Formula & Space group & Method & Remark & Result \\
\hline
BaIr$_2$B$_2$ & I4/mmm & r²SCAN & - & enthalpy of formation -0.60 eV/atom \\
YRh$_3$ & R-3m & PBE & - & net magnetization 0.00 μ_B/atom \\
K$_3$LaBi$_2$ & I-42d & r2SCAN+rVV10 & - & net magnetization 0.00 μ_B/atom \\
V$_4$RuC$_3$ & R-3m & r²SCAN & - & D$_{calc}$ 6.98 g cm⁻³; energy above the convex hull of competing phases 80 meV/atom; E$_{coh}$ 6.48 eV/atom; density of states at the Fermi level 0.52 per eV per atom \\
SnICl & Pmn2$_1$ & r2SCAN+rVV10 & - & D$_{calc}$ 4.91 g cm⁻³; energy above the convex hull of competing phases 31 meV/atom; E$_{coh}$ 2.94 eV/atom \\
CsCr2F6 & C2/m & r2SCAN+U & the magnetic order is undecided & net magnetization 0.44 μ_B/atom \\
Ni$_2$NbIn & Fm-3m & r²SCAN & - & shear modulus 57.3 GPa; Young's modulus (Y) 156 GPa \\
CuHg$_2$Te$_2$I & Cmc2$_1$ & HSE06 & - & theoretical bandgap 1.00 eV \\